{"compound": "InGaPSb", "space_group": "R3m", "system": "+2.4% uniaxial strain along [0001]", "method": "r²SCAN", "remark": "without LO-TO splitting", "highest optical phonon frequency at Γ [cm-1]": 308}